{"formula": "ScZrAu2", "sg": "Pm", "case": "(10-1) surface", "xc": "r2SCAN", "surface energy [J/m²]": 1.5}